Calculated properties

hexagonal Hf4GaGeC2 (P-6m2) by BEEF-vdW => mean density of states in a window of roughly ±0.4 eV centred on E_F 0.323 states/eV per atom
monoclinic TaWSi4 (C2/m), Bi_{Si} defect (next to 5 Si, 4 Ta and 1 W), 1 in 24 by DFT (r2SCAN) => unit-cell parameter a 12.68 Å, unit-cell parameter b 3.272 Å, c 8.662 Å, average nearest-neighbor distance at the 10-coordinate dopant site 2.769 Å, atomic volume change ΔΩ/Ω_0 2.605 %
orthorhombic Hf2WTiO8 (Imm2), (100)-oriented surface, 10.0 Å film by DFT (PBEsol) => net spin moment 0.16 μ_B/atom
monoclinic ZrSnS4 (C2/c) by HSE06+D3 => avg. interlayer spacing 6.074 Å
tetragonal Sc5Ni4Zn (P4/mmm), (110)-oriented surface, 8.9 Å film by hybrid DFT (HSE06) (remark: doubtful: it includes the strain energy of another functional's geometry) => specific surface energy 1.33 J m-2
orthorhombic TaNbSi (Fmmm), Mo_{Ta} defect, 1 in 12 by DFT (r2SCAN) => unit-cell parameter a 5.076 Å, unit-cell parameter b 8.710 Å, c 8.733 Å, average nearest-neighbor distance at the 15-coordinate dopant site 3.012 Å, atomic volume change ΔΩ/Ω_0 -0.409 %
monoclinic ScSbSe2Te (Cm), isolated sheet, 2 layers by rVV10 (remark: doubtful: the gap is so narrow that the bands may be inverted) => electron band mass 0.34 m0
monoclinic Zn3SSe2 (Cm), As_{Se} defect (site 1 of 4), 1 in 12 by DFT (r2SCAN) => unit-cell parameter a 14.67 Å, unit-cell parameter b 3.918 Å, c 9.402 Å, average nearest-neighbor distance at the 4-coordinate dopant site 2.391 Å, atomic volume change ΔΩ/Ω_0 -0.145 %